Calculated properties

| Compound | Symmetry | Functional | Magnetic moment [μB/atom] |
|---|---|---|---|
| AlSiCN | Pmn21 | HSE | 0.00 |